Crystal; System; Functional; Remark; Mixing enthalpy ΔH_mix with respect to Bi2Se3 and Sb2Se3 in the same 2D structure [meV per atom]
Bi5SbSe9; isolated sheet; PET-MAD-S 1.6 (machine-learned potential); doubtful: the cell and its end members may not have kept one structure; -1.205